compound, case, theory, remark, result
Ni(cyclo[C(CHCH3)CHCHCHCH])* on Al-terminated NiAl(100), -, RPBE//rev-vdW-DF2, the same calculation in rev-vdW-DF2 missed its lab check, "formation energy relative to Ni(s), CH4(g) and H2(g) 6.90 eV"
an O vacancy with added 2 H near the interface of Al2O3 on Ga-terminated GaAs(001), "0.1 Å into the amorphous Al2O3 from interface 1, the upper cation-terminated (001) face of GaAs against Al2O3", TASK, one site in one model; one charge is only metastable; includes a wider rearrangement of the stack; the same calculation in HSE06 missed its lab check, "trap energy ET − EV for the +2/+1 transition, with respect to the GaAs valence band 1.70 eV; trap energy ET − EV for the +1/0 transition, with respect to the GaAs valence band -0.45 eV"